DFT results

[hybrid DFT (HSE06)] orthorhombic GaCr₃O₆ (space group Pna2₁): enthalpy of formation = -2.22 eV atom⁻¹
[DFT (r2SCAN)] triclinic Li₄GaAl₃O₈ (space group P1): enthalpy of formation = -2.77 eV atom⁻¹
[r²SCAN+rVV10] cristobalite-type BAsO₄ (space group I4̄): enthalpy of formation = -1.86 eV atom⁻¹
[r²SCAN+U] tetragonal PbNi₂O₃ (space group P4/nmm): enthalpy of formation = -1.20 eV atom⁻¹
[DFT (r2SCAN)] monoclinic Ba₇Ir₂O₁₃ (space group C2): enthalpy of formation = -2.28 eV atom⁻¹
[r²SCAN+U] triclinic LiNd₃CuHf(SO₄)₄(TeO₃)₄ (space group P1): enthalpy of formation = -2.12 eV atom⁻¹
[DFT (r2SCAN)] Ni11Au6Si (space group P-3): enthalpy of formation = 0.00 eV atom⁻¹
[r²SCAN+rVV10] tetragonal ZnInGaS₄ (space group I4̄): enthalpy of formation = -0.85 eV atom⁻¹
[DFT (r2SCAN)] Li8Ca5MgSi4N12 (space group C2/m): enthalpy of formation = -1.12 eV atom⁻¹
[DFT (r2SCAN)] monoclinic Ba₃₅GdGe₁₅SiO₄ (space group Pm): enthalpy of formation = -0.91 eV atom⁻¹
[r²SCAN+rVV10] orthorhombic NiGeO₄ (space group Pnma): enthalpy of formation = -1.39 eV atom⁻¹
[DFT (r2SCAN)] hexagonal SnTa₃O₆ (space group P6₃): enthalpy of formation = -2.32 eV atom⁻¹
[DFT (r2SCAN)] orthorhombic CoGa₂Al (space group Cmmm): enthalpy of formation = -0.21 eV atom⁻¹
[DFT (r2SCAN)] TiWB2 (space group Amm2): enthalpy of formation = -0.82 eV atom⁻¹
[DFT (r2SCAN)] rhombohedral Y₂Th₂UO₁₀ (space group R3̄m): enthalpy of formation = -3.90 eV atom⁻¹
[r²SCAN+rVV10] NaCu2Sn (space group P-3m1): enthalpy of formation = -0.03 eV atom⁻¹